Computed values

* amorphous InGaZnO4 with 6.9 OH per nm², surface Ga atom (bonded to 4 O, and to O of the adsorbate; 2.4 Å below the adsorbate-free surface's top heavy atom) beside reacted hexafluoroacetylacetone (enol) (split into C5HF6O2 (on Ga) and H (on O)), coverage 0.86 per nm²: HSE06 ΔSCF on r2SCAN+rVV10 geometries (remark: its lab check passed, but had no case like this; one small patch, and a learned potential made the glass; the surface is metastable, as it has a lower form; its calibration, in a metal, may not carry over; other products may be lower) Ga 2p3/2 binding energy (referenced to the vacuum level of the adsorbate-free surface, calibrated to one measured line) 1122.52 eV
* an O vacancy near the interface of orthorhombic Hf0.5Zr0.5O2(100) on amorphous SiO2, 5.7 Å into the orthorhombic Hf0.5Zr0.5O2 from interface 2, at a site bonded to 2 Hf + 1 Zr: HSE06 (remark: one site in one model; a nearby site is lower; a lower state of another sort isn't counted; this method missed its lab check) effective electron correlation energy, U_eff, of the defect in charge state 0 1.07 eV
* post-reaction complex for the gas-phase silyl transfer WBr5 + SiH4 → W(SiH3)Br4 + HBr, 2S+1 = 2: PW6B95-D3(BJ)//ωB97X-D3(BJ) (remark: not checked against measurements; strong spin-orbit coupling is left out) enthalpy change from the free reactants at 298 K 46.1 kJ/mol
* Mo(CO)6 adsorbed on Mo(110), with half a layer of O in threefold hollows (2×1), coverage 0.89 per nm², intact: RPA@PBEsol//r2SCAN+rVV10 (remark: not checked against measurements; at best metastable, as a reacted form is lower in r2SCAN+rVV10) adsorption energy, negative when adsorption is favourable -0.32 eV
* a-InGaZnO (In:Ga:Zn = 1:3:6), Ga atom (bonded to 4 O at 1.80 to 1.94 Å), quenched structure 1, no defects: HSE06 on r2SCAN geometries (remark: such values missed their lab check; a learned potential made the glass) C_Q (e²qQ/h) of ⁷¹Ga 27.7 MHz
* reaction Ir(EtCp)(chd)* → Ir(cyclo[C(CHCH3)CHCHCHCH])(chd)* + H* on Ir(111) precovered with 5.0 O per nm², 1.61 nm² cell, chd: 1,3-cyclohexadiene: optB88-vdW//rev-vdW-DF2 (remark: the same calculation in rev-vdW-DF2 missed its lab check on clean surfaces' barriers) transition-state destabilization relative to the clean surface, both energies referenced to the gas (positive = less stable) -0.02 eV
* Si in No. 227, ordered Ga-for-Si substitution (1 per 16 Si sites), Si15Ga (F-43m), uncharged cell, stretched in the [111] direction with all other strains free to relax: RPBE (remark: not checked against measurements; earlier instabilities weren't tested) ideal tensile strength (first maximum of the true stress) 17.6 GPa, nominal tensile strain at the stress maximum 18.6 %, Δσ_ideal/σ_ideal(pure host) -4.2 %
* copper cluster (n = 4) on a bare monoclinic-phase HfO2(-111) substrate, adsorbed without reacting with the surface: HSE06+D3(BJ)//r2SCAN+rVV10 (remark: the same calculation in r2SCAN+rVV10 missed its lab check) energy of the heaped or upright form less the flat-lying form 0.20 eV